With HSE06+BSE, we obtain for CsHgInCl6 (P312) a lowest direct exciton binding energy of 1.412 eV, an E_opt (first bright exciton) of 2.796 eV and a refractive index at λ = 589 nm from the Bethe–Salpeter equation of 1.879.

Calculations on NaGeO6I (P312) (-3% equibiaxial strain in (0001), other strain components zero) with HSE06+BSE yield a lowest direct exciton binding energy of 1.583 eV, an E_opt (first bright exciton) of 4.648 eV and a refractive index at λ = 589 nm from the Bethe–Salpeter equation of 1.847.